First-principles data

Formula & Symmetry & System & Method & Remark & Result \\
\hline
rhombohedral Bi & R-3m & Y substituting for Bi, 1 in 32 & vdW-DF3-opt2 & doubtful: it includes the strain energy of another functional's geometry & substitution energy -0.97 eV \\
Sc$_{2}$CuS & #63 & (001) face, 11.2 Å film & GGA-PBEsol & - & near-Fermi-level density of states (DOS, window half-width ≈ 0.2 eV) 0.676 states/eV per atom \\
NiCu$_{5}$Al$_{4}$ & #8 & neutral Al-on-Cu antisite defect (next to 6 Al, 4 Cu and 2 Ni), 30-atom cell, from the pure elements & GGA-PBEsol & - & formation energy E$_{f}$ 0.19 eV \\
TiSn$_{4}$S$_{5}$Se$_{5}$ & - & Bi-on-S substitution (site 1 of 5) in a sheet, 1 in 10 & HSE & - & calculated maximum bandgap in the neighbourhood of the Fermi energy 0.746 eV; calculated energy gap between occupied and unoccupied states 0.000 eV \\
SrCaPtAl & R3m & - & HSE & doubtful: it includes the strain energy of another functional's geometry & formation energy per atom -0.71 eV atom⁻¹ \\
LiLuPtGe & F-43m & - & GGA-PBEsol & - & calculated E$_{g}$ 0.33 eV \\
AuIn2 & Fm-3m & As substituting for Au, 1 in 8 & HSEsol & - & near-Fermi-level density of states (DOS, window half-width ≈ 0.4 eV) 0.294 states/eV per atom \\
Tl$_{5}$F$_{3}$Br$_{2}$ & #12 & (010) face, 6.4 Å film & HSE03+SOC & - & calculated smallest direct gap 2.799 eV \\
A15 Mo$_{3}$Pt & #223 & - & PBEsol+DMFT & - & largest lasting magnetic moment of any d shell in the paramagnetic regime 0.124 μ_B; largest equal-time local magnetic moment of any d shell 1.779 μ_B \\
HfCoSi & #139 & - & MACE-MPA-0 (machine-learned potential) & - & formation energy per atom -0.77 eV atom⁻¹ \\
Ni$_{2}$SnSb & #59 & (100) face, 11.9 Å film & r²SCAN & - & workfunction 4.67 eV \\
Y$_{3}$Ge$_{2}$ & #127 & (100) face, 11.3 Å film & GGA-PBEsol & - & E$_{surf}$ 1.41 J/m2 \\